Calculated properties

When SiMeCl3 adsorbed on bare anatase TiO2(101) (coverage 0.86 per nm², reacted: split into SiCH3Cl2 (on O and Ti) and Cl (on Ti), 1 Si-Cl bond opened) is calculated with r2SCAN+rVV10 (remark: not checked against measurements; other products may be lower), the E_ads for reactive adsorption from the gas phase (negative if exothermic) is -1.77 eV.
We ran HSE06-D3//r2SCAN+rVV10 on ClF3 adsorbed on bare Ge(100), with buckled dimers (p(2×2)) (coverage 0.78 per nm², reacted: split into Cl (on Ge) and 3 × F (on Ge), 3 Cl-F bonds opened) (remark: the same calculation in r2SCAN+rVV10 missed its lab check) and found that its E_ads for reactive adsorption from the gas phase (negative if exothermic) is -11.23 eV.
We ran r2SCAN+rVV10 on CO on Si(100)-(2×1) bearing a NH2–H pair on every dimer in the same-side (non-alternating) arrangement along the row (coverage 0.85 per nm², reacted: CH2NO (with NH2 from the surface, on Si)) (remark: not checked against measurements; other products may be lower) and found that its E_ads for reactive adsorption from the gas phase (negative if exothermic) is -0.85 eV.
We ran HSE06-D3//r2SCAN+rVV10 on Hf(NMe2)4 adsorbed on 4H-SiC(0001), with one OH on each top Si atom (coverage 1.02 per nm², reacted: HfC8H25N4 (with H from the surface, on O)) (remark: not checked against measurements; an idealized termination; other products may be lower) and found that its E_ads for reactive adsorption from the gas phase (negative if exothermic) is -1.60 eV.
We ran rev-vdW-DF2 on GeH4 on unpassivated, bare Co(0001) (coverage 1.19 per nm², reacted: split into GeH (on Co) and 3 × H (on Co), 3 Ge-H bonds opened) (remark: the same calculation in r2SCAN+rVV10 missed its lab check) and found that its E_ads for reactive adsorption from the gas phase (negative if exothermic) is -2.84 eV.
When SrO-terminated tetragonal SrTiO3(001), hydroxylated with 3.3 two-Sr-bridging OH and 3.3 lattice OH per nm², with HF adsorbed (coverage 0.83 per nm², reacted: split into F (on Sr) and H (on O), 1 F-H bond opened) is calculated with r2SCAN+rVV10 (remark: not checked against measurements; the real surface's reconstruction is left out; the surface is metastable, as it has a lower form), the E_ads for reactive adsorption from the gas phase (negative if exothermic) is -1.93 eV.
We ran RPBE-D3//r2SCAN+rVV10 on SiH3(NMe2) adsorbed on fluorinated bixbyite In2O3(111), with 3.4 bridging F per nm² (coverage 0.56 per nm², reacted: split into SiC2H8N (on In and O) and H (on O), 1 Si-H bond opened) (remark: not checked against measurements; electrons probably enter the slab's conduction band, so it's sensitive to the cell and method; other products may be lower) and found that its E_ads for reactive adsorption from the gas phase (negative if exothermic) is -1.70 eV.
When HF adsorbate on hydroxylated hexagonal wurtzite ZnO(10-10) with surface densities of 3.0 nm⁻² terminal OH, 3.0 nm⁻² bridging OH and 3.0 nm⁻² H2O (coverage 0.75 per nm², reacted: split into F (unbound) and H (on O), 1 F-H bond opened) is calculated with rev-vdW-DF2//r2SCAN+rVV10 (remark: not checked against measurements; other products may be lower), the E_ads for reactive adsorption from the gas phase (negative if exothermic) is -0.86 eV.
We ran vdW-DF2 on AsH3 on clean NiSi(010) (Pnma setting, b the shortest axis) (coverage 0.89 per nm², reacted: split into AsH (on Ni and Si) and 2 × H (on Si), 2 As-H bonds opened) (remark: not checked against measurements; the thin slab distorts; the surface is metastable, as it has a lower form; other products may be lower) and found that its E_ads for reactive adsorption from the gas phase (negative if exothermic) is -1.65 eV.
When Br2 adsorbed on bare NiAl(110) (coverage 1.08 per nm², reacted: split into 2 × Br (on Al and Ni), 1 Br-Br bond opened) is calculated with vdW-DF2 (remark: the same calculation in r2SCAN+rVV10 missed its lab check), the E_ads for reactive adsorption from the gas phase (negative if exothermic) is -2.90 eV.
When trimethylindium on a clean iridium (111) surface (coverage 0.98 per nm², reacted: split into InCH3 (on Ir) and 2 × CH3 (on Ir), 2 In-C bonds opened) is calculated with vdW-DF2 (remark: the same calculation in r2SCAN+rVV10 missed its lab check), the E_ads for reactive adsorption from the gas phase (negative if exothermic) is -2.62 eV.
When HF/hexagonal La2O3(0001) (clean) (coverage 0.83 per nm², reacted: split into F (on La) and H (on O), 1 F-H bond opened) is calculated with r2SCAN+rVV10 (remark: not checked against measurements), the E_ads for reactive adsorption from the gas phase (negative if exothermic) is -1.63 eV.
When AsH3 adsorbed on clean cubic TaN(100) (distorted) (coverage 0.65 per nm², reacted: split into AsH2 (on Ta) and H (on Ta), 1 As-H bond opened) is calculated with rev-vdW-DF2 (remark: the same calculation in r2SCAN+rVV10 missed its lab check; the thin slab distorts; the surface is metastable, as it has a lower form; other products may be lower), the E_ads for reactive adsorption from the gas phase (negative if exothermic) is -1.91 eV.
When SiH3(NiPr2) adsorbed on TiN(111) terminated by a complete O layer on the sites of the next N layer (coverage 1.08 per nm², reacted: its Si on 1 O, rearranged, and in the adsorbate 1 Si-H bond opened and 1 N-H bond formed) is calculated with rev-vdW-DF2 (remark: not checked against measurements; an idealized termination; other products may be lower), the E_ads for reactive adsorption from the gas phase (negative if exothermic) is -1.90 eV.
We ran rev-vdW-DF2//r2SCAN+rVV10 on Zr(NMe2)4 adsorbed on Si0.5Ge0.5(100), with OH on each dimer's Si and H on its Ge, on alternate sides of the row (coverage 0.82 per nm², reacted: ZrC8H25N4 (with H from the surface, on O)) (remark: not checked against measurements; one random arrangement of the alloy; other products may be lower) and found that its E_ads for reactive adsorption from the gas phase (negative if exothermic) is -2.20 eV.
We ran ωB97M-V//r2SCAN+rVV10 on HCl(ads) on bare monoclinic-phase HfO2(001) (coverage 0.95 per nm², reacted: split into Cl (on Hf) and H (on O), 1 Cl-H bond opened) (remark: not checked against measurements; the surface is metastable, as it has a lower form) and found that its E_ads for reactive adsorption from the gas phase (negative if exothermic) is -3.09 eV.
We ran RPBE on SiH4 on unpassivated, bare Rh(111) (coverage 1.01 per nm², reacted: split into SiH (on Rh) and 3 × H (on Rh), 3 Si-H bonds opened) (remark: the same calculation in r2SCAN+rVV10 missed its lab check) and found that its E_ads for reactive adsorption from the gas phase (negative if exothermic) is -2.68 eV.
When HCl adsorbed on AlN(0001), with three F for every four top Al atoms (coverage 1.00 per nm², reacted: split into Cl (on Al) and H (on F), 1 Cl-H bond opened) is calculated with HSE06-D3//r2SCAN+rVV10 (remark: not checked against measurements; the slab has an unscreened polarization field; other products may be lower), the E_ads for reactive adsorption from the gas phase (negative if exothermic) is -1.38 eV.
We ran r2SCAN+rVV10 on TiCl4 on unpassivated, bare Ti(0001) (coverage 0.84 per nm², reacted: split into TiCl3 (on Ti) and Cl (on Ti), 1 Ti-Cl bond opened) (remark: this method missed its lab check; the slab's magnetism is unchecked; the slab's magnetism is probably much exaggerated; other products may be lower) and found that its E_ads for reactive adsorption from the gas phase (negative if exothermic) is -5.59 eV.
When acetylacetone (enol) adsorbed on hydroxylated bixbyite Y2O3(111), with 3.1 bridging OH per nm² (coverage 0.52 per nm², reacted: split into C5H7O2 (on Y) and H (on O), 1 O-H bond opened) is calculated with r2SCAN+rVV10 (remark: not checked against measurements; other products may be lower), the E_ads for reactive adsorption from the gas phase (negative if exothermic) is -2.50 eV.
We ran rev-vdW-DF2 on hexafluorobutadiene adsorbed on bare C54-TiSi2(001) (coverage 0.64 per nm², reacted: split into C4F3 (on Si and Ti) and 3 × F (on Ti), 3 C-F bonds opened) (remark: not checked against measurements; the thin slab distorts; the surface is metastable, as it has a lower form; other products may be lower) and found that its E_ads for reactive adsorption from the gas phase (negative if exothermic) is -8.37 eV.
We ran vdW-DF2 on SiMe3(OEt) adsorbed on bare Ru(0001) (coverage 0.99 per nm², reacted: split into SiC4H11O (on Ru) and CH3 (on Ru), 1 Si-C bond opened) (remark: the same calculation in r2SCAN+rVV10 missed its lab check; other products may be lower) and found that its E_ads for reactive adsorption from the gas phase (negative if exothermic) is -0.33 eV.
When hexafluoroacetylacetone (enol) adsorbed on Mo(110), with half a layer of O in threefold hollows (2×1) (coverage 0.89 per nm², reacted: split into C5HO2F6 (on Mo) and H (on O), 1 O-H bond opened) is calculated with r2SCAN+rVV10 (remark: not checked against measurements; other products may be lower), the E_ads for reactive adsorption from the gas phase (negative if exothermic) is -2.09 eV.
We ran rev-vdW-DF2//r2SCAN+rVV10 on F2 adsorbed on hydroxylated rutile SnO2(110), with 4.7 terminal OH and 4.7 bridging OH per nm² (coverage 0.78 per nm², reacted: split into OHF (with OH from the surface, unbound) and F (on Sn), 1 F-F bond opened) (remark: not checked against measurements; depends on the slab's thickness; other products may be lower) and found that its E_ads for reactive adsorption from the gas phase (negative if exothermic) is -1.89 eV.